{"formula": "Hf6MnAl2", "sg": "P-62m", "xc": "r2SCAN", "states at Fermi level with spin-orbit coupling [per eV per atom]": 0.89, "cohesive energy with spin-orbit coupling [eV/atom]": 5.40}
{"formula": "ZrNbW", "sg": "Imma", "xc": "r2SCAN", "states at Fermi level with spin-orbit coupling [per eV per atom]": 0.98, "cohesive energy with spin-orbit coupling [eV/atom]": 6.54}